Simulation summary

formula  symmetry  case  theory  result
Na2LiFe3O6  C2/m, No. 12  -  r2SCAN+SOC  maximum spin magnetic moment on a single atom 4.118 μB; maximum absolute local orbital moment 0.014 μB
Mg3VO4  P2/c, No. 13  -1.2% biaxial strain in the (100) plane  DFT (r2SCAN)  maximum spin magnetic moment on a single atom 2.265 μB; E_strain 3.256 meV atom⁻¹; half-trace of the in-plane stress tensor (compression negative) -4.683 GPa
A-type gadolinia  -  -3.6% biaxial strain in the (10-10) plane, other dimensions held  hybrid DFT (HSE06)  maximum spin magnetic moment on a single atom 6.905 μB; E_strain 38.34 meV atom⁻¹; half-trace of the in-plane stress tensor (compression negative) -13.02 GPa
MgVCl6  R-3  -  hybrid DFT (HSE06)  maximum spin magnetic moment on a single atom 1.066 μB